Calculated properties

Calculations on Li2Mn3(BO3)3 (P1) with Meep, on r2SCAN+U with the gap of HSE06 yield an extinction ratio of the wire-grid polarizer at 193 nm of 6.2 dB and a transmittance of the wire-grid polarizer at 193 nm of 66 %.